Calculated properties

the gas-phase dissociation Ge(hmds)2⁺ → Ge(hmds) + hmds⁺ (rearranged), hmds: bis(trimethylsilyl)amido; ωB97M-V//ωB97X-D3(BJ) (remark: not checked against measurements); energy of dissociation at 0 K: 2.01 eV
gas-phase dissociation Zr(NH2)2(NMe2)⁺ → Zr(NH2)2 + NMe2⁺ (rearranged); ωB97M-V//ωB97X-D3(BJ) (remark: not checked against measurements; a ground state's spin is unsure; spin-contaminated); energy of dissociation at 0 K: 4.21 eV